Calculated properties

hexagonal La2O3 (P-3m1), silicon-for-lanthanum substitution neighboring a fluorine-for-oxygen substitution, charge +2, at a 6-fold site of O, Cs symmetry, local vibrational mode: the 3rd highest of 4, mostly of atoms other than the defect's Si and F; DFT-r2SCAN (remark: its lab check passed, but had no case like this); isotope shift of the harmonic wavenumber (³⁰Si in place of ²⁸Si at the defect's Si) -0.8 cm-1; isotope shift of the harmonic wavenumber (¹⁸O in place of ¹⁶O at an O 1.68 Å from the defect's Si) -10.8 cm-1
hydroxylated α-cristobalite SiO2(101) (single silanols, 4.9 OH/nm²), band of the Si-O stretch of OH bonded to Si and Zr (one mode per cell) at the reacting site after the step Zr-O-H* + Hf(NMe2)4 → Zr-O-Hf(NMe2)3* + HNMe2 (earlier: ZrCl4 binds at O-H and loses Cl as HCl, then H2O replaces the grafted group's Cl with OH, releasing HCl (three times)), 1.6 nm² cell; rev-vdW-DF2 (remark: such values missed their lab check in r2SCAN+rVV10; the product may have lower forms); harmonic wavenumber 830 cm-1
one Ne atom on free-standing pristine monolayer 1H-MoTe2, in its well within the opening; HSE06-D3(BJ) on r²SCAN+rVV10 geometries; size of the largest atomic moment that opposes the main one (in its PAW sphere) 1.01 μB; size of the largest atomic moment (in its PAW sphere) 1.01 μB; calculated gap between the filled and empty levels at Γ (in a periodic sheet of 63 atoms) 1.28 eV
amorphous In-Zn oxide (In:Zn = 1:1), In atom (neighbours O at 2.15, 2.19, 2.20, 2.24 and 2.28 Å; H at 1.91 Å; nearest metal Zn at 3.14 Å; 1.91 Å from the defect) at an O vacancy holding two H (charge +2; as one H on metal and a hydroxyl; the missing O was bonded to 3 In; nearest metals In at 1.9 Å, In at 2.3 Å, In at 2.7 Å, Zn at 3.3 Å and Zn at 3.4 Å); LAK on r²SCAN geometries (remark: such values missed their lab check, which had only other elements; a learned potential made the glass; includes a lasting rearrangement of the glass; the sign means little, as η is near 1); quadrupole coupling C_Q of ¹¹⁵In -131 MHz; field-gradient asymmetry η 0.95
alpha-Al2O3 (R-3c), zirconium-for-aluminum substitution neighboring a germanium-for-aluminum substitution, charge +1, spin 1/2, about C3 symmetry, nucleus: Ge with 3 O at 1.82 Å, part of the defect and with the most spin; r²SCAN on HSE06 geometries (remark: this charge is never the stable one; the isotropic part lacks core polarization); isotropic ⁷³Ge hyperfine coupling a -959 MHz; axial ⁷³Ge hyperfine coupling b (A∥ = a + 2b) -13.0 MHz
indium zinc oxide (amorphous, 2 In per 1 Zn), O atom (bonded to 2 In and 1 Zn; to 3 In and 1 Zn without the defect; 1.58 Å from the defect) at interstitial H (charge +1; as a hydroxyl; nearest metals In at 2.5 Å, In at 2.6 Å, Zn at 2.7 Å, In at 2.8 Å and Zn at 2.9 Å); DFT-r2SCAN (remark: such values missed their lab check; a learned potential made the glass); quadrupole coupling C_Q of ¹⁷O -3.32 MHz; field-gradient asymmetry η 0.80
amorphous In-Ga-Zn oxide (In:Ga:Zn = 1:2:1), Ga atom (neighbours O at 1.88, 1.95, 1.99, 2.01 and 2.04 Å; nearest metal Ga at 2.96 Å; 1.82 Å from the defect) at an O vacancy (charge +1; the missing O was bonded to 3 Ga; nearest metals Ga at 1.8 Å, Ga at 1.9 Å, Ga at 2.2 Å, Zn at 2.8 Å and Ga at 3.5 Å); LAK on r²SCAN geometries (remark: not checked against measurements; a learned potential made the glass; the isotropic part lacks core polarization; this form is never the stable one in HSE06); isotropic ⁶⁹Ga hyperfine coupling 63.0 MHz; principal ⁶⁹Ga hyperfine value (smallest in size) 47.0 MHz; principal ⁶⁹Ga hyperfine value (middle in size) 49.0 MHz; principal ⁶⁹Ga hyperfine value (largest in size) 94.0 MHz
a 2-atom Nb cluster on Cu(100), lowest form found, unreacted with the surface; RPBE (remark: the same calculation in r2SCAN+rVV10 missed its lab check); binding energy per atom against isolated adatoms (positive if bound) 1.29 eV; energy to detach one atom as an isolated adatom 2.57 eV; energy per atom relative to the bulk metal 1.87 eV; binding energy per atom against free atoms (positive if bound) 4.51 eV
amorphous phase of In-Ga-Zn-O with 3:2:1 cation stoichiometry, In atom (bonded to 5 O; 3.85 Å from the defect) at an O vacancy holding one H (charge +1; as H on metal; the missing O was bonded to 1 In and 2 Ga; nearest metals Ga at 1.7 Å, Ga at 2.1 Å, In at 2.5 Å, Ga at 3.0 Å and Zn at 3.6 Å); LAK on r²SCAN geometries (remark: such values missed their lab check, which had only other elements; a learned potential made the glass); quadrupole coupling C_Q of ¹¹⁵In 204 MHz
one Pb atom on free-standing monolayer 1T-HfSe2 with one Se vacancy in the upper face; HSE06+rVV10 on r²SCAN+rVV10 geometries (remark: the same calculation in r2SCAN+rVV10 missed its lab check; may not be converged); energy relative to the free atom (at the transition state for passing through) 0.77 eV; energy relative to an adatom on the pristine sheet (at the transition state for passing through) 2.67 eV
shorted FeCAP made of (001)-oriented Pca21 HfO2 and Mo(110) electrodes, 8 cation planes thick, bcc Mo strained to fit the film, abrupt single-domain model, polarization counted from cubic fluorite, with 1 O added for each outermost cation at its top interface, polarized toward the top interface, at the interface that the polarization points toward; r²SCAN+rVV10 (remark: not checked against measurements); areal density of contacts from the film's O to the electrode's Mo 31.8 per nm²; shortest length of contacts from the film's O to the electrode's Mo 2.05 Å; mean length of contacts from the film's O to the electrode's Mo 2.22 Å; areal density of contacts from the film's Hf to the electrode's Mo 28.0 per nm²; shortest length of contacts from the film's Hf to the electrode's Mo 2.94 Å; mean length of contacts from the film's Hf to the electrode's Mo 3.38 Å
rearranged m-HfO2(001) slab with HBr adsorbed on the bare surface at an areal density of 11.4 nm⁻², 1.05 nm² cell; r²SCAN+rVV10 (remark: a rebuilt layer, which a real surface needn't reach); mean Bader charge after the modification (surface Hf bonded to 1 Br of the added atoms) 2.71 e; mean length of the intact back bonds to O before the modification (surface Hf bonded to 1 Br of the added atoms) 2.101 Å; mean length of the intact back bonds to O after the modification (surface Hf bonded to 1 Br of the added atoms) 2.108 Å
gaseous TaMe4, name: tetramethyltantalum; G0W0@ωB97X-D3(BJ)//ωB97X-D3(BJ) (remark: not checked against measurements; a structure keeps a stray imaginary mode); binding energy of occupied level 1 (counted from the highest, with levels of like energy grouped) 6.0 eV; binding energy of occupied level 2 (counted from the highest, with levels of like energy grouped) 9.7 eV; binding energy of occupied level 3 (counted from the highest, with levels of like energy grouped) 10.3 eV; binding energy of occupied level 4 (counted from the highest, with levels of like energy grouped) 11.2 eV; binding energy of occupied level 5 (counted from the highest, with levels of like energy grouped) 13.4 eV; binding energy of occupied level 6 (counted from the highest, with levels of like energy grouped) 13.9 eV
GaAl3P4 (P-43m), potassium-for-gallium substitution, an ordered alloy; DFT-HSE06; distance from the K atom to its nearest neighbour, P (charge +1) 2.87 Å; displacement of the K atom from the lattice site (charge +1) 0.61 Å; distance from the K atom to its nearest neighbour, P (charge 0) 2.81 Å; displacement of the K atom from the lattice site (charge 0) 0.61 Å; distance from the K atom to its nearest neighbour, P (charge -1) 2.75 Å; displacement of the K atom from the lattice site (charge -1) 0.47 Å
wurtzite AlN (P63mc), titanium-for-aluminum substitution neighboring a germanium-for-aluminum substitution, in its lowest form at each charge; DFT-HSE06 (remark: not checked against measurements); relaxation volume (charge -1, Fermi level at the valence band top) 11.4 Å³; relaxation volume (charge -1, Fermi level at the conduction band bottom) 4.4 Å³; slope of the formation energy with tensile biaxial strain in the (001) plane (charge -1, Fermi level at the valence band top) -276 meV/%; slope of the formation energy with tensile strain under uniaxial stress along [100] (charge -1, Fermi level at the valence band top, minimum over orientations) -103 meV/%; slope of the formation energy with tensile strain under uniaxial stress along [100] (charge -1, Fermi level at the valence band top, maximum over orientations) -96 meV/%
cubic diamond (C), substitutional tin atom neighboring a substitutional nitrogen atom, in its lowest form at each charge; DD-r²SCAN; lowest principal value of the elastic dipole (positive if it expands the crystal) (charge 0) 39.2 eV; middle principal value of the elastic dipole (positive if it expands the crystal) (charge 0) 48.2 eV; highest principal value of the elastic dipole (positive if it expands the crystal) (charge 0) 70.6 eV
third intermediate in the aqueous oxidation of the Ge-Si bond of Ge(OH)F2-SiH3 (a cluster model of SiGe) by H2O2, 3 further explicit waters, etchant at 1 mol/L, multistep oxidation; at this point: with the bond broken and nothing in its place; B3LYP-D4/C-PCM; Ge-Si distance (bond to the leaving group) 5.146 Å
Si(100)-(2×1), with one OH and one H on each dimer, and every OH on the same side of the row, after 3.4 exchanges per nm² of OH for Cl, one impact of a neutral 25 eV Ar atom, incident along the normal, on a line that passes 1.39 Å from Cl 1.9 Å above the top and 1.74 Å from Si 0.1 Å below the top, slab at 0 K; r²SCAN molecular dynamics (remark: not checked against measurements; a longer run might end differently; one trajectory, not a mean); number of the slab's bonds left broken (between the atoms that remain, after relaxing) 2; number of new bonds in the slab (between the atoms that remain, after relaxing) 1
Ti3SiC2 (P63/mmc), interstitial magnesium diffusion; DFT-r2SCAN; magnetic moment of Mg (in the lowest state) 0 μB; relaxation volume (in the lowest state) 16.3 Å³; shortest Mg-Ti distance (in the lowest state) 2.76 Å; shortest Mg-Si distance (in the lowest state) 2.89 Å
SiH3CH3 on EtCp-precovered (1.9 nm⁻²) Ni/Si-terminated NiSi(111), 1.54 nm² cell; rev-vdW-DF2; shortest bond from adsorbate Si to surface Ni 2.39 Å; shortest bond from adsorbate H to surface Ni 1.51 Å; C-H bond length within the adsorbate 1.10 Å; C-Si bond length within the adsorbate 1.90 Å; longest Si-H bond length within the adsorbate 1.81 Å
amorphous phase of In-Ga-Zn-O with 1:3:2 cation stoichiometry, In atom (bonded to 6 O; to 5 O without the defect; 2.75 Å from the defect) at interstitial H (charge -1; as a hydroxyl; nearest metals Ga at 2.4 Å, Ga at 2.7 Å, Ga at 2.7 Å, In at 2.7 Å and In at 2.8 Å); HSE06 on r²SCAN geometries (remark: such values missed their lab check, which had only other elements; a learned potential made the glass; metals trap two of the electrons, and in HSE06 such forms are almost never as stable as charge +1); quadrupole coupling C_Q of ¹¹⁵In 244 MHz
decomposition of Ni(CO)4* to Ni(CO)3* + CO* on C2H5-covered Al/Ni-terminated NiAl(110) at 4.3 C2H5/nm², 0.94 nm² cell; harmonic transition-state theory on RPBE//rev-vdW-DF2 (remark: the layer rearranges into a higher form than its reference, and a lower one may exist; may be too fast, as any rise to the separated fragments isn't counted; the reactant is unbound in this method, so this means little); log10 of the forward rate constant in s⁻¹ (200 °C) 10.5; log10 of the forward rate constant in s⁻¹ (300 °C) 10.9; log10 of the forward rate constant in s⁻¹ (400 °C) 11.1
single Ni atom adsorbed on monolayer MoTe2; DFT-PBEsol (remark: the same calculation in r2SCAN+rVV10 missed its lab check on metal adatoms; the adatom is metastable, as it's lower once it enters or rearranges the surface); adsorption energy from the free atom (negative if bound) -3.671 eV
Ru substituting for Ti at the coherent interface of C54 TiSi2(001) with O-terminated α-quartz SiO2(0001), one solute atom per 0.59 nm², matched at 1:1 surface cells, rotated by 0.1°, SiO2 strained by -2.9% and -3.4%, with a the shortest axis and c the longest; DFT-r2SCAN (remark: this method missed its lab check; an idealized interface, with no sites tried inside the SiO2; the host has moments that may be an artifact; the conductor would break within itself first; the fracture surfaces are metastable; the bare oxygen-rich face may have a lower form); Rice-Wang change in the work of separation per solute atom (negative if embrittling) (solute on the TiSi2 fracture surface) -0.34 eV; change in the work of separation per area (solute on the TiSi2 fracture surface) -0.09 J/m²